Compound & Case & Functional & Remark & log10 of the backward rate constant in s⁻¹, including ZPE correction, at 125 °C & log10 of the backward rate constant in s⁻¹, including ZPE correction, at 400 °C \\
\hline
a Si dangling bond (backed by three Si) near the interface of SiO2 on Si(001) (model 3) & 0.8 Å into the Si from interface 2, total charge -1, reaction: Si-H + H in a bond of the channel → bare Si + H2 & HSE06 + transition-state theory with a kT/h prefactor & one path at one site in one model; the bonds that change differ from those named; the products have a lower arrangement; this method missed its lab check & 7.9 & 10.2 \\